| Formula | Space group | Theory | a-axis length [Å] | Lattice constant c [Å] | Volumetric mass density [g/cm3] | Mean NN distance [Å] | Average distance from Co to its 14 nearest neighbors [Å] |
|---|---|---|---|---|---|---|---|
| Co2CuAl3 | P4/mmm | r2SCAN | 2.823 | 8.861 | 6.170 | 2.462 | 2.625 |